Simulation summary

Q: What does PBE0@PBE give for YAgCs2F6 (#225)?
A: The computed lowest direct bandgap is 6.457 eV.